We ran r2SCAN meta-GGA on SnSiGeO6 (space group P1) (+2.4% biaxial strain in the (010) plane, other dimensions held) and found that its electron effective mass is 0.49 m0. We ran PBEsol+DMFT on CrRh2Ge (space group I4/mmm, no. 139) and found that its largest persistent d-electron local moment in the paramagnet is 2.746 μ_B and its largest instantaneous d-electron local moment is 3.143 μ_B. We ran HSE06 hybrid DFT on Ba3ZnSe4 (space group R-3c) (+1.6% uniaxial strain along [0001]) and found that its computed bandgap is 2.7 eV. We ran MACE-MPA-0 (machine-learned potential) on hexagonal dichromium nitride and found that its B0 is 265 GPa. Experimentally, Cr2N (P-31m) has a bulk modulus of 275 GPa.